Calculated properties

HSEsol run on Ba2SnTeS6 (Pmn21) finished: calculated band gap = 1.2 eV
HSE06 run on trigonal Pd2CuIn (P3m1, No. 156), (11-20) face, 5.8-Å-thick slab finished: calculated band gap = 0.0 eV
HISS+SOC run on rhombohedral Zr2ZnN (R-3m, No. 166), (11-20) face, 4.9-Å-thick slab finished: calculated band gap = 0.0 eV
HSE06 run on RuIr (Pmma), (001) surface, 9.4 Å film finished: calculated band gap = 0.0 eV
HSE06 run on monoclinic InGa2BAs4 (Cm, No. 8), (010) face, 7.8-Å-thick slab finished: calculated band gap = 1.5 eV
r2SCAN+rVV10 run on trigonal BiSF (P3m1, No. 156) finished: calculated band gap = 1.8 eV
GGA-PBEsol run on monoclinic ordered Cs1.5K0.5LiSb (Pm, No. 6) finished: calculated band gap = 0.9 eV
HISS run on tetragonal Ni4Al (I4/m, No. 87), (001) face, 5.3-Å-thick slab finished: calculated band gap = 0.0 eV
HSE06 run on tetragonal Hf4CuZn3 (P4/mmm, No. 123), (110) face, 6.8-Å-thick slab finished: calculated band gap = 0.0 eV
evGW0@r2SCAN run on monoclinic ordered PtSnMo0.5W0.5S6 (C2, No. 5) finished: calculated band gap = 0.6 eV
HISS run on Rb2TeO2F4 (C2/m), (110) surface, 15.6 Å film finished: calculated band gap = 6.2 eV
LDA run on trigonal K2NbCl6 (P-3m1, No. 164) finished: calculated band gap = 0.0 eV